Computed values

With DFT (r2SCAN), we obtain for RbLi2LaF6 (P4/mmm) a formation enthalpy of -3.6 eV atom⁻¹.
Calculations on D022 TaGa3 with DFT (PBEsol) yield a formation enthalpy of -0.2 eV atom⁻¹.
With r2SCAN+rVV10, we obtain for MgIn2Te4 (Pmn2_1) a formation enthalpy of -0.6 eV atom⁻¹.
Calculations on PdAuAl4 (P4/mmm) with DFT (PBE) yield a formation enthalpy of -0.5 eV atom⁻¹.